According to r2SCAN, against HSE06's band edges, Pd on Cu's site in Cu3PSe2S2 (Pmn21) has a defect acceptor level above the valence band edge of 0.92 eV and a deepest defect energy level (above the VBM or below the CBM, whichever is closer) of 0.66 eV.

According to a hydrogen-like model (on r2SCAN's band mass), a substitutional Zn impurity at the Al site in Ga3AlP4 (P-43m) (remark: a hydrogen-like estimate) has a defect acceptor level above the valence band edge of 0.08 eV and a deepest defect energy level (above the VBM or below the CBM, whichever is closer) of 0.08 eV.

According to r2SCAN+rVV10, against HSE06's band edges, P on Se's site in Mg2Cd3Se5 (I-4m2) has a defect acceptor level above the valence band edge of 0.87 eV and a deepest defect energy level (above the VBM or below the CBM, whichever is closer) of 0.87 eV.

At the r2SCAN+rVV10, against HSE06's band edges level, interstitial Cl in ZnInAsSe (R3m) shows a defect acceptor level above the valence band edge of 0.53 eV and a deepest defect energy level (above the VBM or below the CBM, whichever is closer) of 0.49 eV.

At the r2SCAN, against HSE06's band edges level, As on Se's site in Cu2InAlSeS3 (P1) shows a defect acceptor level above the valence band edge of 1.01 eV and a deepest defect energy level (above the VBM or below the CBM, whichever is closer) of 0.86 eV.

According to a hydrogen-like model (on r2SCAN's band mass), a substitutional Al impurity at the Sn site in Be2Sn2AsP3 (C2) (remark: a hydrogen-like estimate) has a defect acceptor level above the valence band edge of 0.03 eV and a deepest defect energy level (above the VBM or below the CBM, whichever is closer) of 0.03 eV.

According to r2SCAN, against HSE06's band edges, a substitutional Ga impurity at the Si site in 10H-SiC (P3m1) has a defect acceptor level above the valence band edge of 0.74 eV and a deepest defect energy level (above the VBM or below the CBM, whichever is closer) of 0.74 eV.

At the a hydrogen-like model (on r2SCAN+rVV10's band mass) level, interstitial F in Ge2TeSe (Pm) (remark: a hydrogen-like estimate) shows a defect acceptor level above the valence band edge of 0.00 eV and a deepest defect energy level (above the VBM or below the CBM, whichever is closer) of 0.00 eV.

At the a hydrogen-like model (on r2SCAN+rVV10's band mass) level, interstitial N in TiS2 (R-3m) (remark: a hydrogen-like estimate) shows a defect acceptor level above the valence band edge of 0.00 eV and a deepest defect energy level (above the VBM or below the CBM, whichever is closer) of 0.00 eV.

According to r2SCAN, against HSE06's band edges, Sc on Hf's site in Hf(CN2)2 (Pbcn) has a defect acceptor level above the valence band edge of 0.73 eV, a deepest defect energy level (above the VBM or below the CBM, whichever is closer) of 0.73 eV, a defect-related photoluminescence (PL) peak energy of 2.44 eV and a classical capture barrier of 2.20 eV.

At the r2SCAN, against HSE06's band edges level, Ge on Si's site in SiN2 (Pa-3) shows a defect acceptor level above the valence band edge of 4.22 eV and a deepest defect energy level (above the VBM or below the CBM, whichever is closer) of 2.52 eV.

According to r2SCAN, against HSE06's band edges, Ag on Zn's site in 15R-ZnS (R3m) has a defect acceptor level above the valence band edge of 0.96 eV and a deepest defect energy level (above the VBM or below the CBM, whichever is closer) of 0.96 eV.